According to optB88-vdW//rev-vdW-DF2, SiH3CH3 on Si-terminated CoSi2(111) (remark: the same calculation in rev-vdW-DF2 missed its lab check) has an adsorption energy, with more negative values meaning stronger binding of -0.35 eV and a ΔEf (vs. CH4(g), SiH4(g), H2(g)) of -0.10 eV.
According to r2SCAN-D4//ωB97X-D3(BJ), the gas-phase dissociation Mo(EtCp)(NO) → Mo(NO) + EtCp (remark: not checked against measurements; a ground state's spin is unsure) has an energy required to break the bond at T = 0 K of 3.39 eV.
According to r2SCAN-D4//ωB97X-D3(BJ), electron-impact ion-pair formation from gas-phase CuF(NH2) giving Cu(NH2)⁺ and F⁻ (remark: not checked against measurements; the double hybrid and the other functionals disagree) has a thermodynamic threshold energy at 0 K of 9.34 eV.
According to r2SCAN-D4//PBE0-D3(BJ), the gas-phase reaction BH2(iPr) → BH + C3H8 (remark: not checked against measurements; the program warned about an electronic state) has an enthalpy of reaction at 298 K of 369.5 kJ mol⁻¹.
According to HSE06-D3(BJ)//r2SCAN+rVV10 with a ωB97M-V cluster correction, the reaction Ge2H6(g) → GeH3* + GeH3* (dissociative adsorption; GeH3 goes to the Si atom and GeH3 to the P atom) at the two atoms of one dimer (bare Si and bare P) on otherwise H-terminated Si(001)-(2×1) (2.36 nm² cell) (remark: r2SCAN+rVV10 missed its lab check on barriers) has an activation energy with respect to the adsorbed reactant of 0.78 eV, a ΔETS with reactants at infinite separation as reference of 0.21 eV and a ΔE‡_overall, largest rise from any state to a subsequent one of 0.78 eV.
According to HISS, substitutional niobium (Nb_Ge) in diamond-cubic Ge (Fd-3m) (net spin 1 μB at charge 0 and 2 μB at charge -1) (remark: such values missed their lab check) has a Franck–Condon shift dFC in charge state 0, from the geometry of charge state -1 of 0.03 eV, a Huang–Rhys factor S for relaxation in charge state 0 from the geometry of charge state -1 of 2.1, an effective mode energy in charge state 0, one-dimensional 0/-1 configuration coordinate of 16 meV, a Franck–Condon shift dFC in charge state -1, from the geometry of charge state 0 of 0.03 eV, a Huang–Rhys factor S for relaxation in charge state -1 from the geometry of charge state 0 of 2.1 and an effective mode energy in charge state -1, one-dimensional 0/-1 configuration coordinate of 17 meV.
At the r2SCAN meta-GGA level, a Zn atom (bonded to 4 O at 1.90 to 2.07 Å) in amorphous Ga-Zn mixed oxide with a molar Ga-to-Zn ratio of 1:1 (defect-free, quenched sample 1) (remark: such values missed their lab check; a learned potential made the glass) shows a C_Q (e²qQ/h) of ⁶⁷Zn of -24.9 MHz and a quadrupole asymmetry parameter η of 0.38.
At the harmonic transition-state theory on optB88-vdW//rev-vdW-DF2 level, the reaction Al(N(CH3)2)2(EtCp)* → Al(N(CH3)2)(EtCp)* + N(CH3)2* on Al-terminated RuAl(100) (remark: the same calculation in rev-vdW-DF2 missed its lab check on barriers) shows a log10(k1/s⁻¹), forward step, T = 200 °C of 4.5, a log10(k1/s⁻¹), forward step, T = 300 °C of 6.1, a log10(k1/s⁻¹), forward step, T = 400 °C of 7.2, a lg(k_rev/s⁻¹) at 300 °C, site-normalised, unit coverages of 9.9 and a log10 of the reactive sticking probability at 300 °C of 0.0.
At the r2SCAN+rVV10 level, non-polar orthorhombic (Pbcn) HfO2 with Al on 12.5% of the cation sites and compensating vacancies on 3.12% of the O sites, with the dopants filling adjacent cation planes in turn, normal to the polar phase's b axis (stress-free, Hf28Al4O62 cell) (remark: not checked against measurements) shows a min(apc, bpc, cpc) of 4.855 Å, an intermediate edge length of the pseudocubic cell of 5.178 Å and a longest edge of the pseudocubic cell of 5.593 Å.
At the RPBE//r2SCAN+rVV10 level, the reaction ZnEt2 → ZnEt* + Et* (ZnEt2 = diethylzinc) on bare Mo(110) (1.12 nm² cell) (remark: r2SCAN+rVV10 missed its lab check on barriers; the saddle may be that of another motion) shows an energy barrier with respect to the adsorbed state of -0.02 eV and a ΔE‡ relative to the separated reactants of -0.39 eV.
According to TASK, C on Si's site near the interface of nitrided SiO2 on the polar faces of 4H-SiC (5.8 Å into the 4H-SiC from interface 1, the Si face, (0001), of 4H-SiC against nitrided SiO2, at a site bonded to 4 C) (remark: one site in one model; the same calculation in HSE06 missed its lab check) has an effective electron correlation energy, U_eff, of the defect in charge state +1 of 0.25 eV, an effective electron correlation energy, U_eff, of the defect in charge state 0 of 3.43 eV and an effective electron correlation energy, U_eff, of the defect in charge state -1 of -0.11 eV.
At the r2SCAN meta-GGA level, an O atom (bonded to 1 In and 2 Ga; 3.95 Å from the defect) at interstitial H (charge +1; as a hydroxyl; nearest metals Ga at 2.4 Å, In at 2.6 Å, Zn at 2.7 Å, Zn at 2.7 Å and Ga at 2.9 Å) in a-InGaZnO4 model prepared by cooling at 3 K/ps (remark: not checked against measurements; a learned potential made the glass; without the cell's charged background, about 0.2 eV higher per unit of positive charge; with the core hole its sign may differ) shows an initial-state chemical shift of the O 1s binding energy from its mean in the defect-free film of 0.34 eV and a ΔEB(O 1s, initial state) with respect to the same site in the defect-free cell of -0.25 eV.
At the transition-state theory on r2SCAN on r2SCAN+rVV10 geometries level, one N2 molecule in sp²-bonded amorphous BN (remark: not checked against measurements; the glass is a bond-switching model; for the intact gas, which may also react with the glass; may be too low, as a cell with no path isn't counted; uncertain by an order of magnitude or more; a real film may be far more permeable) shows a log10 of the permeability coefficient in mol/(m·s·Pa) at infinite dilution and 25 °C, median over 3 simulation cells of -48.7, a log10 of the permeability coefficient in mol/(m·s·Pa) at infinite dilution and 200 °C, median over 3 simulation cells of -36.4 and a log10 of the permeability coefficient in mol/(m·s·Pa) at infinite dilution and 400 °C, median over 3 simulation cells of -30.2.
At the ωB97X-D3(BJ) level, gaseous TiCpBr3⁺ (doublet, cation of: tribromo(cyclopentadienyl)titanium) shows a Ti Hirshfeld charge of 0.35 e, a Hirshfeld charge of the cyclopentadienyl ligand of 0.41 e, a minimum Hirshfeld atomic charge q(Br) of -0.01 e, a max. Hirshfeld charge on one Br atom of 0.12 e, a Ti Hirshfeld spin population of -0.02 and a Hirshfeld α − β electron population of the cyclopentadienyl ligand of 0.02.
At the r2SCAN+rVV10 level, methoxo(methyl)bis(methylcyclopentadienyl)hafnium adsorbed on a full inhibitor layer of aniline (bound by aniline → C6H6N* + ½ H2; 1.9 per nm²) on bare Ru(0001) (1.57 nm² cell) shows a shortest hydrogen–ruthenium distance, from the molecule to the surface of 2.69 Å, a vertical distance of the precursor's Hf above the undisturbed layer's highest heavy atom of 3.1 Å and a q_Bader of the adsorbed molecule of -0.05 e.
According to r2SCAN+rVV10, Cu grown pseudomorphically on Nb(110) (2 monolayers) has a work function Φ of 4.38 eV, a min. distance, first deposited layer to substrate niobium atoms of 2.64 Å, a Bader charge q per atom, first atomic layer of -0.30 e, a size of the outermost atomic layer's Hirshfeld spin moment, per atom of 0.00 μ_B and a top-layer d-band center, εd − EF of -2.17 eV.
According to B3LYP-D4/C-PCM, the transition state in the aqueous oxidation of the Al-Sb bond of Al(OH)2(H2O)-SbH2 (a cluster model of AlSb) by Br2 (3 further explicit waters, etchant at 1 mol/L, one-step oxidation; at this point: Sb-Br forms, Al-Sb breaks and Br-Br breaks) has a length of the Al–Sb bond to the leaving group of 3.502 Å and an imaginary frequency (absolute value) of 100 cm⁻¹.
At the r2SCAN+rVV10 level, a slab model of the monoclinic Hf0.5Zr0.5O2 (111) surface (P21/c, free-standing, 5 cation layers) (Hf and Zr in alternate planes, with 6 H2O taken up on each face per 49 Å² cell) (remark: not checked against measurements; some molecules are loosely bound and turn easily; sensitive to the arrangement of H) shows a relaxation of the metal-layer spacing d_1,2 compared with the bulk crystal (first layer on the side with the higher vacuum energy level) of 0.1 %, a relaxation of the metal-layer spacing d_2,3 compared with the bulk crystal (first layer on the side with the higher vacuum energy level) of 0.4 %, a relaxation of the metal-layer spacing d_3,4 compared with the bulk crystal (first layer on the side with the higher vacuum energy level) of 0.3 % and a relaxation of the metal-layer spacing d_4,5 compared with the bulk crystal (first layer on the side with the higher vacuum energy level) of 0.2 %.
According to HSE06 (partly with r2SCAN force constants) + T-matrix, substitutional iron (Fe_Si) in diamond cubic Si (Fd-3m) (charge -1, 1 unpaired electron) (remark: not checked against measurements; leaves out scattering by the defect's spin or reorientation; rough, as its electronic state depends on the k-points) has a resonant frequency of phonon–defect scattering of 1.8 THz.
At the ωB97M-V//r2SCAN+rVV10 level, the etch reaction SnF4(s) + CH3OH(g) → SnF3(OCH3)(g) + HF(g) of bulk crystalline SnF4 (I4/mmm) (remark: only r2SCAN+rVV10 has a lab check's verdict) shows an overall reaction energy per atom removed of 2.17 eV.
At the TASK on r2SCAN geometries level, heavily doped InGaZnO4 (R3m) in which 3.1×10²¹ boron atoms per cm³ replace 25% of the indium atoms (crystal with Ga and Zn in separate layers, periodic array of neutral dopants, at the undoped r2SCAN lattice, site symmetry m, no spin-orbit coupling) (remark: not checked against measurements; the host is distorted throughout the cell) shows a VBM shift upon doping, with host-core alignment of 0.018 eV, a Bloch spectral weight of the VB edge of 86 %, a percentage contribution of boron to the valence band maximum (VBM) of 0.0 %, a host-core-aligned shift of the conduction band minimum (CBM) with doping of 0.218 eV, a band-unfolding weight of the CBM state of 89 % and a percentage contribution of boron to the conduction band minimum (CBM) of 0.9 %.
According to DFT (PBEsol), a single lanthanum atom adsorbed on the silicon-terminated (112) face of LaSi2 in the ThSi2 structure (ideal cut, lowest-energy termination) (remark: the same calculation in r2SCAN missed its lab check on pure metals' adatoms; a lower path may exist; this ideal face wouldn't be stable in equilibrium) has a hopping barrier along [-110] of 3.07 eV and a diffusion activation energy parallel to [-110], including the defect formation energy, for the stoichiometric crystal at 300 °C of 6.21 eV.
According to RPBE//r2SCAN+rVV10, the reaction In(HCOO)3* + 3 H* (on O) → In vacancy holding 3 H + In(HCOO)3(g) at a top In atom (originally bonded to 5 O) on bare bixbyite In2O3(111) (1.78 nm² cell) (remark: not checked against measurements; a state may be metastable; the last uptake includes an O atom's return to its site) has a ΔE_des of the etch product of 1.03 eV.
At the HSE06 hybrid DFT level, W on Mo's site beside O on S's site in free-standing monolayer 2H-MoS2 shows a most stable charge state for EF at midgap of 0.00 e and a q of the only stable charge state of 0.00 e.
According to r2SCAN meta-GGA, H at an interstitial site in amorphous In-Ga oxide (In:Ga = 1:2 at. ratio) (Fermi level at the conduction band minimum, against ½H2) (remark: a learned potential made the glass; not checked against measurements) has a std. dev. of formation energy over sites, q = +1 of 0.26 eV and a standard deviation of the formation energy over sites in charge state -1 (only hydride configurations counted for charge -1) of 0.30 eV.
According to ωB97M-V/SMD//B3LYP-D4 with 12 explicit outer waters, complex formation in water according to [Co(H2O)6]²⁺ + C6H5O7³⁻ = [Co(C6H5O7)(H2O)3]⁻ + 3 H2O (ligand, in any protonation state: citrate) (remark: this method missed its lab check; the method's mean absolute error on like measurements is 1.8 log units) has a log₁₀ K_bind (25 °C) of 11.1 and a standard Gibbs free energy of reaction at 25 °C of -63.6 kJ mol⁻¹.
At the PBEsol on r2SCAN+rVV10 geometries level, a free-standing (001) film of 6 cation layers cut from brookite (Pbca) TiO2 (indexed on a 9.2 × 5.4 × 5.1 Å cell, with 7 H2O taken up on each face per 50 Å² cell) (remark: not checked against measurements; some molecules are loosely bound and turn easily; sensitive to the arrangement of H) shows an absolute vacuum-level difference between the two surfaces of 0.01 eV.
According to ωB97M-V//ωB97X-D3(BJ), gaseous ZrH2Cl2 (name: dichlorodihydridozirconium) has a Zr 4d character of the added electron's orbital in the geometry-optimised anion of 88 %, a Cl 3p character of the added electron's orbital in the geometry-optimised anion of 4 %, a weight of the relaxed anion's excess-electron orbital outside the span of the occupied free-atom shells of 5 % and a √⟨r²⟩ of the excess-electron orbital at the anion's equilibrium structure of 1.5 Å.
According to RPBE//r2SCAN+rVV10, the reaction Ir* + Hhfac(g) → Ir(hfac)* + 0.5 H2(g) at the added Ir atom (originally bonded to 3 Ir) on Ir(111) with an adatom (1.59 nm² cell) (remark: not checked against measurements; its electronic state is in doubt) has a reaction energy of the ligand uptake step of -1.06 eV.
At the LAK ΔSCF on r2SCAN geometries level, a Hf atom (bonded to 7 O at 2.05 to 2.40 Å; 2.5 Å from the defect's centre; 3.5 Å into the amorphous HfO2 from the electrode's outer plane) at an O vacancy (2.1 Å into the amorphous HfO2 from the electrode's outer plane) in a stack of TiN(001)/a-HfO2/TiN(001) stack with 5.2 extra O atoms per nm² (remark: atoms' shifts narrowly missed their lab check; one small model of the interface; the stack has a lower, rebuilt form; a final state screened by an electron from the metal, up to 1 eV under the poorly screened one; the shift's zero is unsure by a few tenths of an eV; the frozen core made Hf's shifts 21% too large in test molecules) shows a Hf 4f core-level shift relative to the mean binding energy 3 to 5.5 Å from the metal in defect-free amorphous HfO2 of 0.50 eV.
At the RPBE//rev-vdW-DF2 level, SiCl2* → SiCl* + Cl* on Rh(211) (remark: not checked against measurements) shows a reaction energy with each species adsorbed separately of -1.29 eV.
According to ωB97M-V//r2SCAN+rVV10, SiF2 adsorbed on α-cristobalite SiO2(101) with 4.9 single silanols per nm² (coverage 0.61 per nm², reacted: SiOHF2 (with OH from the surface, on Si)) (remark: the same calculation in r2SCAN+rVV10 missed its lab check; other products may be lower) has a reactive adsorption energy from the gas (negative if exothermic) of -1.47 eV.